Simulation summary

Within PBEsol+DMFT, Mn [Pm-3n] is found to have a maximum long-time d-shell magnetic moment in the paramagnetic phase of 0.598 μB, a largest instantaneous d-shell moment m_inst of 2.094 μB and a quasiparticle mass renormalization of 1.735. Al₃IrNb₂ [P6₃/mmc] was studied in PBEsol+DMFT, where its maximum long-time d-shell magnetic moment in the paramagnetic phase equals 0.091 μB, its largest instantaneous d-shell moment m_inst equals 1.746 μB and its quasiparticle mass renormalization equals 1.082. Within PBEsol+DMFT, AgNiS₄ [P2/c] is found to have a maximum long-time d-shell magnetic moment in the paramagnetic phase of 0.361 μB and a largest instantaneous d-shell moment m_inst of 1.069 μB. Within PBEsol+DMFT, CsCl-type CoSi is found to have a maximum long-time d-shell magnetic moment in the paramagnetic phase of 0.258 μB and a largest instantaneous d-shell moment m_inst of 1.314 μB. A neutral hafnium monovacancy in In₅FeHf [Pmmm] (28-atom supercell) was studied in PBEsol+DMFT, where its maximum long-time d-shell magnetic moment in the paramagnetic phase equals 1.410 μB and its largest instantaneous d-shell moment m_inst equals 2.100 μB. Within PBEsol+DMFT, Ga₃Ru₂Ca [Cmcm] is found to have a maximum long-time d-shell magnetic moment in the paramagnetic phase of 0.086 μB and a largest instantaneous d-shell moment m_inst of 1.442 μB. NiBi₂Ba₂Te₂O₁₂ [R-3] was studied in PBEsol+DMFT, where its maximum long-time d-shell magnetic moment in the paramagnetic phase equals 1.865 μB and its largest instantaneous d-shell moment m_inst equals 1.903 μB. orthorhombic TiLaO₃ [Pnma] was studied in PBEsol+DMFT, where its maximum long-time d-shell magnetic moment in the paramagnetic phase equals 0.419 μB and its largest instantaneous d-shell moment m_inst equals 1.349 μB.